S_Al substitutional defect at the Σ9 (221)[1-10] symmetric tilt GB in NiAl (CsCl type), areal solute density 1/0.74 nm⁻² by r2SCAN (remark: not checked against measurements) -> segregation energy from a substitutional site in bulk NiAl (negative if bound) (most stable site) -1.67 eV